Computed values

HSE06 predicts that a neutral Al vacancy (V_Al) (4-fold site) in Al6Zn2Rh (space group P31m, No. 157) (27-site supercell, all Δμ = 0 relative to the elemental phases) (remark: doubtful: it includes the strain energy of another functional's geometry) has an E_f of 1.24 eV.

rVV10 predicts that a neutral S vacancy (V_S) in ordered MoS0.5Se1.5 (space group Pmm2, No. 25) (48-site supercell, all Δμ = 0 relative to the elemental phases) has an E_f of 3.13 eV.

HSE06 gives a neutral Ir antisite on the Mg site (Ir_Mg) (site 1 of 3) in IrMg4Ca (space group Pmma, No. 51) (24-site supercell, all Δμ = 0 relative to the elemental phases) (remark: doubtful: it includes the strain energy of another functional's geometry) an E_f of 0.47 eV.

r²SCAN predicts that a neutral Mn vacancy (V_Mn) in AlMn2Si (space group P4/mmm, No. 123) (32-site supercell, all Δμ = 0 relative to the elemental phases) (remark: doubtful: the cells may be in different spin or electronic states, so their differences needn't come from the stated change) has an E_f of 0.01 eV.

optB86b-vdW predicts that a neutral Ni vacancy (V_Ni) in NiMo7 (space group Im-3m, No. 229) (32-atom host supercell, Mo-rich regime) (remark: doubtful: it includes the strain energy of another functional's geometry) has an E_f of 3.08 eV.

r²SCAN gives a neutral Se vacancy in rock-salt PbSe (space group Fm-3m) (32-atom cell, Pb-rich) (remark: doubtful) an E_f of 1.44 eV.

PBEsol gives a neutral Ti vacancy (V_Ti) (site 2 of 2) in ordered Hf0.2Ti0.8C (space group C2/m, No. 12) (30-site supercell, all Δμ = 0 relative to the elemental phases) an E_f of 9.24 eV.

PET-OMat-S (machine-learned potential) predicts that a neutral Co antisite on the Zr site (Co_Zr) (site 1 of 2) in ordered Hf0.25Zr0.75Co (space group Pmmm, No. 47) (32-site supercell, all Δμ = 0 relative to the elemental phases) has an E_f of 0.72 eV.

HSE06 predicts that a neutral Ba vacancy (V_Ba) (14-fold site) in Ga2In3Ba3 (space group P63/mmc, No. 194) (32-site supercell, all Δμ = 0 relative to the elemental phases) (remark: doubtful: it includes the strain energy of another functional's geometry) has an E_f of 2.20 eV.

PBEsol predicts that a neutral Al-on-C antisite (next to 1 Al and 3 W) in WAlC2 (space group P3m1) (36-atom cell, from the pure elements) has an E_f of 2.28 eV.

GAM gives a neutral Ba interstitial (Ba_i) in Sn4Zn3AgBa2 (space group P-4m2, No. 115) (30-site supercell, all Δμ = 0 relative to the elemental phases) (remark: doubtful: it includes the strain energy of another functional's geometry) an E_f of 4.82 eV.

PBEsol predicts that a neutral Sc antisite on the Ga site (Sc_Ga) in Ga2Ru2Sc (space group P4/mbm, No. 127) (30-site supercell, all Δμ = 0 relative to the elemental phases) (remark: doubtful: the cell's symmetry or starting geometry may have kept it from a lower structure) has an E_f of 0.63 eV.

GAM predicts that a neutral H interstitial defect (H_i) in In4AuNi (space group P4/mmm, No. 123) (24-site supercell, all Δμ = 0 relative to the elemental phases) (remark: doubtful: it includes the strain energy of another functional's geometry) has an E_f of 0.66 eV.

r²SCAN gives a neutral Si vacancy (V_Si) (site 1 of 3) in MoSiC2 (space group P1, No. 1) (24-site supercell, all Δμ = 0 relative to the elemental phases) an E_f of 4.91 eV.

HSE06 gives a neutral Zn antisite on the Nb site (Zn_Nb) in ZnPdNbTi (space group P4mm, No. 99) (32-site supercell, all Δμ = 0 relative to the elemental phases) (remark: doubtful: it includes the strain energy of another functional's geometry) an E_f of -0.04 eV.

r²SCAN predicts that a neutral Mn vacancy in Sr2MnFeO6 (space group P4/mmm) (40-atom cell, from the pure elements) (remark: doubtful) has an E_f of 8.83 eV.